Computed values

orthorhombic PtRuTi (Amm2)
functional: DFT (r2SCAN)
optical absorption per unit volume of a small spherical particle in water between 400 and 700 nm: 7.5 μm²/μm³
optical absorption per unit volume of a small spherical particle in water between 700 and 1350 nm: 3.4 μm²/μm³

EuMgCdAs2 (P3m1)
functional: DFT (r2SCAN)
optical absorption per unit volume of a small spherical particle in water between 400 and 700 nm: 4.7 μm²/μm³
optical absorption per unit volume of a small spherical particle in water between 700 and 1350 nm: 2.4 μm²/μm³

rhombohedral ZrMgAs2 (R-3m)
functional: DFT (r2SCAN)
optical absorption per unit volume of a small spherical particle in water between 400 and 700 nm: 14 μm²/μm³
optical absorption per unit volume of a small spherical particle in water between 700 and 1350 nm: 3.2 μm²/μm³

Ca2ScNi3As4 (P-4m2)
functional: DFT (r2SCAN)
optical absorption per unit volume of a small spherical particle in water between 400 and 700 nm: 15 μm²/μm³
optical absorption per unit volume of a small spherical particle in water between 700 and 1350 nm: 9.4 μm²/μm³

tetragonal Ni2TaB2 (I4/mmm)
functional: DFT (r2SCAN)
optical absorption per unit volume of a small spherical particle in water between 400 and 700 nm: 18 μm²/μm³
optical absorption per unit volume of a small spherical particle in water between 700 and 1350 nm: 5.3 μm²/μm³

YIr4B4 (P42/n)
functional: DFT (r2SCAN)
optical absorption per unit volume of a small spherical particle in water between 400 and 700 nm: 11 μm²/μm³
optical absorption per unit volume of a small spherical particle in water between 700 and 1350 nm: 4.9 μm²/μm³

Pr2AuP2O (C2/m)
functional: DFT (r2SCAN)
optical absorption per unit volume of a small spherical particle in water between 400 and 700 nm: 8.8 μm²/μm³
optical absorption per unit volume of a small spherical particle in water between 700 and 1350 nm: 2.8 μm²/μm³

LaCuAl5 (P4/mmm)
functional: DFT (r2SCAN)
optical absorption per unit volume of a small spherical particle in water between 400 and 700 nm: 11 μm²/μm³
optical absorption per unit volume of a small spherical particle in water between 700 and 1350 nm: 4.7 μm²/μm³

orthorhombic Ga2MoHf (Pnma)
functional: DFT (r2SCAN)
optical absorption per unit volume of a small spherical particle in water between 400 and 700 nm: 10 μm²/μm³
optical absorption per unit volume of a small spherical particle in water between 700 and 1350 nm: 4.7 μm²/μm³

LaNiAuAl5 (Imm2)
functional: DFT (r2SCAN)
optical absorption per unit volume of a small spherical particle in water between 400 and 700 nm: 12 μm²/μm³
optical absorption per unit volume of a small spherical particle in water between 700 and 1350 nm: 4.6 μm²/μm³

tetragonal ZnAg4 (I4/m)
functional: DFT (r2SCAN)
optical absorption per unit volume of a small spherical particle in water between 400 and 700 nm: 36 μm²/μm³
optical absorption per unit volume of a small spherical particle in water between 700 and 1350 nm: 0.42 μm²/μm³

rhombohedral Bi3Sn4 (R-3m)
functional: r2SCAN+rVV10
optical absorption per unit volume of a small spherical particle in water between 400 and 700 nm: 3.0 μm²/μm³
optical absorption per unit volume of a small spherical particle in water between 700 and 1350 nm: 0.74 μm²/μm³

orthorhombic Mo2W3V3 (Immm)
functional: DFT (r2SCAN)
optical absorption per unit volume of a small spherical particle in water between 400 and 700 nm: 11 μm²/μm³
optical absorption per unit volume of a small spherical particle in water between 700 and 1350 nm: 4.0 μm²/μm³

hexagonal Ga3PdY3Si2 (P-62m)
functional: DFT (r2SCAN)
optical absorption per unit volume of a small spherical particle in water between 400 and 700 nm: 11 μm²/μm³
optical absorption per unit volume of a small spherical particle in water between 700 and 1350 nm: 4.6 μm²/μm³

tetragonal AgSbSeS (P4/mmm)
functional: DFT (r2SCAN)
optical absorption per unit volume of a small spherical particle in water between 400 and 700 nm: 23 μm²/μm³
optical absorption per unit volume of a small spherical particle in water between 700 and 1350 nm: 4.9 μm²/μm³

tetragonal Cu8BaP4 (I4/m)
functional: DFT (r2SCAN)
optical absorption per unit volume of a small spherical particle in water between 400 and 700 nm: 13 μm²/μm³
optical absorption per unit volume of a small spherical particle in water between 700 and 1350 nm: 8.2 μm²/μm³

tetragonal Bi3Pd4Ba2Li (P-4m2)
functional: r2SCAN+rVV10
optical absorption per unit volume of a small spherical particle in water between 400 and 700 nm: 22 μm²/μm³
optical absorption per unit volume of a small spherical particle in water between 700 and 1350 nm: 9.0 μm²/μm³

rhombohedral SnRhRu2Sc4 (R-3m)
functional: DFT (r2SCAN)
optical absorption per unit volume of a small spherical particle in water between 400 and 700 nm: 16 μm²/μm³
optical absorption per unit volume of a small spherical particle in water between 700 and 1350 nm: 5.9 μm²/μm³

tetragonal Al4Ga2IrLa (P4/mmm)
functional: DFT (r2SCAN)
optical absorption per unit volume of a small spherical particle in water between 400 and 700 nm: 16 μm²/μm³
optical absorption per unit volume of a small spherical particle in water between 700 and 1350 nm: 6.1 μm²/μm³

monoclinic GaAgCu (C2/m)
functional: DFT (r2SCAN)
optical absorption per unit volume of a small spherical particle in water between 400 and 700 nm: 17 μm²/μm³
optical absorption per unit volume of a small spherical particle in water between 700 and 1350 nm: 3.0 μm²/μm³

Fe2Co4Zn2C (I4/mmm)
functional: DFT (r2SCAN)
optical absorption per unit volume of a small spherical particle in water between 400 and 700 nm: 16 μm²/μm³
optical absorption per unit volume of a small spherical particle in water between 700 and 1350 nm: 5.4 μm²/μm³

orthorhombic AgRh2Mg8 (Cmmm)
functional: DFT (r2SCAN)
optical absorption per unit volume of a small spherical particle in water between 400 and 700 nm: 19 μm²/μm³
optical absorption per unit volume of a small spherical particle in water between 700 and 1350 nm: 5.4 μm²/μm³

orthorhombic ordered Ba0.5Sr0.5Zn2 (Imm2)
functional: DFT (r2SCAN)
optical absorption per unit volume of a small spherical particle in water between 400 and 700 nm: 19 μm²/μm³
optical absorption per unit volume of a small spherical particle in water between 700 and 1350 nm: 6.6 μm²/μm³

orthorhombic Ga6Cu6Mg (Immm)
functional: DFT (r2SCAN)
optical absorption per unit volume of a small spherical particle in water between 400 and 700 nm: 11 μm²/μm³
optical absorption per unit volume of a small spherical particle in water between 700 and 1350 nm: 2.8 μm²/μm³